DFT results

## F2K3N4Rb [No. 8], at a pressure of 15 GPa
HSE06 hybrid DFT results
volume: 14.3 Å³/atom

## Au2Ba2In [No. 71]
PET-MAD-S 1.6 (machine-learned potential) results
volume: 30.9 Å³/atom